DFT results

| compound | space group | case | functional | remark | workfunction [eV] |
|---|---|---|---|---|---|
| orthorhombic RuGa₂ | Fddd, No. 70 | (001) face, 6.5 Å thick layer | DFT (r2SCAN) | - | 4.4 |
| trigonal Rh₇Ni₂ | P3̄1m, No. 162 | (0001) face, 12.8 Å thick layer | DFT-PBEsol | - | 5.3 |
| monoclinic Ba₂Pt₂In | C2/c, No. 15 | (010) face, 6.2 Å thick layer | DFT-PBEsol | - | 2.5 |
| orthorhombic MnCoAlB₂ | Amm2, No. 38 | (010) face, 7.2 Å thick layer | hybrid DFT (HSE06) | doubtful | 4.7 |
| WCu₄Al₃ | - | (110) slab, ~8 Å thick, outermost Al replaced by Pt | hybrid DFT (HSE06) | - | 4.7 |
| orthorhombic Ba₃Au | Cmcm, No. 63 | (110) face, 4.2 Å thick layer | DFT (r2SCAN) | - | 2.3 |
| orthorhombic TiRu₃P₂ | Pmc2₁, No. 26 | (010) face, 13.6 Å thick layer | r2SCAN+D3(BJ)-ATM | - | 4.0 |
| TaV₅W₆ | - | (001) slab, film thickness ~13 Å, {110}-oriented with respect to the parent cubic axes, Ti in place of the outermost V | hybrid DFT (HSE06) | - | 4.9 |
| orthorhombic ZrPtGa₂ | Pnma, No. 62 | (001) face, 14.8 Å thick layer | vdW-DF3-opt2 | - | 4.2 |
| cubic Pd₂AgSn | Fm3̄m, No. 225 | (110) face, 6.8 Å thick layer | hybrid DFT (HSE06) | - | 4.5 |
| Mg₃In₂Ga | - | (010) slab, t_film ≈ 14 Å, surface ∥ parent {110}_tet, Pb replacing the outermost Ga | hybrid DFT (HSE06) | - | 3.8 |
| tetragonal Rh₄Cu | I4/m, No. 87 | (110) face, 12.6 Å thick layer | r2SCAN+SOC | - | 4.8 |
| Ti6In2N | - | (111) film, about 10 Å thick (on the ordered crystal's own axes), with Fe for the outermost In | DFT-PBEsol | - | 4.3 |
| NaCl-type YS | - | (001) face, 13.6 Å thick layer | DFT-PBEsol | doubtful | 2.5 |
| orthorhombic Zr₅TiZn₆ | Cmmm, No. 65 | (010) face, 6.9 Å thick layer | DFT (LDA) | - | 4.3 |
| rhombohedral RhPt | R3̄m, No. 166 | (101̄1) face, 7.0 Å thick layer | WC | - | 5.3 |